ωB97M-V/C-PCM//B3LYP-D4 gives the aqueous cleavage of the Si-O bond of Si(OSiH3)(OH)F-OSiH3 (a cluster model of SiO2) by OH⁻ (3 further explicit waters, etchant at 1 mol/L, associative path) (remark: this method missed its lab check) a ΔG of the reactant complex vs. separated reactants (25 °C) of -27.9 kJ/mol, a G(TS1) − G(separated reactants) for Si–O formation at 25 °C of 26.0 kJ/mol, a relative Gibbs energy of the intermediate adduct (25 °C, separated reactants taken as zero) of -33.3 kJ/mol, a G_rel(TS2) at 25 °C (Si–O bond rupture, isolated reactants = 0) of 3.6 kJ/mol and a relative free energy of the product complex (PC) at 25 °C, with the sum of the isolated reactants set to zero of -23.3 kJ/mol.
ωB97M-V/SMD//B3LYP-D4 gives Zr-O bond breaking by OH⁻(aq) in ZrO2 modeled as a Zr(OH)2F-OZr(OH)3 cluster (3 further explicit waters, etchant at 1 mol/L, hydrolysis) (remark: this method missed its lab check; includes the metal's uptake of water; the metal may hold too few waters; forms with a further bridge, which can be much lower, were left out) a ΔG of the reactant complex vs. separated reactants (25 °C) of -109.6 kJ/mol, a Gibbs free energy of activation for Zr–O bond cleavage at 25 °C relative to the separated reactants of -54.0 kJ/mol and a relative free energy of the product complex (PC) at 25 °C, with the sum of the isolated reactants set to zero of -91.0 kJ/mol.
r2SCAN-D4/SMD//B3LYP-D4 predicts that the aqueous cleavage of the In-N bond of In(OH)F(H2O)-NHIn(OH)2(H2O) (a cluster model of InN) by acid hydrolysis with H3O⁺ (3 further explicit waters, etchant at 1 mol/L, hydrolysis) (remark: this method missed its lab check; includes the metal's uptake of water; the metal may hold too few waters; forms with a further bridge, which can be much lower, were left out) has a ΔG of the reactant complex vs. separated reactants (25 °C) of -74.1 kJ/mol, a Gibbs energy of the transition state relative to the separated reactants (In-N breaks and 2 H transfers, 25 °C) of -3.3 kJ/mol and a relative free energy of the product complex (PC) at 25 °C, with the sum of the isolated reactants set to zero of -66.6 kJ/mol.
PBE0-D3(BJ)/SMD//B3LYP-D4 predicts that NH2O⁻-induced Si–O bond scission in Si(OSiH3)2(CH3)–OSiH3 (low-k OSG cluster model) in aqueous solution (3 further explicit waters, etchant at 1 mol/L, associative path) (remark: this method missed its lab check) has a ΔG of the reactant complex vs. separated reactants (25 °C) of 37.8 kJ/mol, a G(TS1) − G(separated reactants) for Si–O formation at 25 °C of 47.1 kJ/mol, a relative Gibbs energy of the intermediate adduct (25 °C, separated reactants taken as zero) of 16.2 kJ/mol, a G_rel(TS2) at 25 °C (Si–O bond rupture, isolated reactants = 0) of 57.4 kJ/mol and a relative free energy of the product complex (PC) at 25 °C, with the sum of the isolated reactants set to zero of 14.8 kJ/mol.